Within r2SCAN+rVV10 shifted to the HSE06 gap, Cs$_{2}$PaOI$_{5}$ (#107) is found to have an ordinary index n$_{o}$ at 589 nm (E ⊥ c) of 1.98 and a refractive index along the c axis at 589 nm of 1.96.